DFT results

WSeTe, nanosheet, bilayer, 180° twist, Se above a hollow site | PBE+D3(BJ) | lattice parameter a: 3.390 Å | average nearest-neighbor distance: 2.603 Å | thickness between the outermost atoms: 10.28 Å | centre-to-centre interlayer spacing: 6.766 Å
ordered ZnS₀.₅Se₀.₅ (space group P4̄m2) | GGA-PBE | lattice parameter a: 3.954 Å | cell parameter along the c axis: 5.588 Å | density: 4.596 g cm⁻³ | average nearest-neighbor distance: 2.400 Å | average bond length from Se to its 4 closest atoms: 2.464 Å
4H-ZnS | GGA-PBEsol | lattice parameter a: 3.783 Å | cell parameter along the c axis: 12.38 Å | density: 4.218 g cm⁻³ | average nearest-neighbor distance: 2.317 Å | average bond length from S to its 4 closest atoms: 2.318 Å [experiment: a = 3.82, c = 12.48 Å (4H); ZnS (α, hexagonal, P63mc): density 3.98 g/cm³]
TiSnS₄ (space group P3m1) | PBE+D3(BJ) | lattice parameter a: 3.530 Å | cell parameter along the c axis: 11.48 Å | density: 3.953 g cm⁻³ | average nearest-neighbor distance: 2.497 Å | average bond length from S to its 3 closest atoms: 2.497 Å
VTe₂, nanosheet, bilayer, parallel stacking, Te above a hollow site | rev-vdW-DF2 | lattice parameter a: 3.580 Å | average nearest-neighbor distance: 2.703 Å | thickness between the outermost atoms: 10.28 Å | centre-to-centre interlayer spacing: 6.778 Å
BiSbTe₃, nanosheet, parallel-stacked bilayer, Te on top of Te | PBE+D3(BJ) | lattice parameter a: 4.280 Å | average nearest-neighbor distance: 3.046 Å | thickness between the outermost atoms: 18.71 Å | centre-to-centre interlayer spacing: 11.21 Å
ScSbSeTe₂, nanosheet | PBE+D3(BJ) | lattice parameter a: 4.089 Å | average nearest-neighbor distance: 2.848 Å | thickness between the outermost atoms: 7.001 Å
Sn4S2SeTe (space group Pm) | GGA-PBEsol | lattice parameter a: 4.508 Å | lattice parameter b: 4.110 Å | cell parameter along the c axis: 11.35 Å | density: 5.886 g cm⁻³ | average nearest-neighbor distance: 2.682 Å | lattice parameter β (conventional cell): 90.61 deg
ordered Ge₀.₅Si₀.₅O₂ (space group P2₁) | GGA-PBEsol | lattice parameter a: 4.994 Å | lattice parameter b: 5.033 Å | cell parameter along the c axis: 7.034 Å | density: 3.094 g cm⁻³ | average nearest-neighbor distance: 1.665 Å | lattice parameter β (conventional cell): 90.23 deg
CuPt-ordered In₀.₅Ga₀.₅P (space group R3m) | GGA-PBE | lattice parameter a: 4.053 Å | cell parameter along the c axis: 19.93 Å | density: 4.331 g cm⁻³ | average nearest-neighbor distance: 2.434 Å | average bond length from Ga to its 4 closest atoms: 2.435 Å
GaS, nanosheet, bilayer, one layer rotated by 180°, S directly above S | PBE+D3(BJ) | lattice parameter a: 3.603 Å | average nearest-neighbor distance: 2.356 Å | thickness between the outermost atoms: 13.02 Å | centre-to-centre interlayer spacing: 8.343 Å
TaSTe, sheet, two layers, turned 180°, S over S | PBE+D3(BJ) | lattice parameter a: 3.483 Å | average nearest-neighbor distance: 2.577 Å | thickness between the outermost atoms: 9.720 Å | centre-to-centre interlayer spacing: 6.344 Å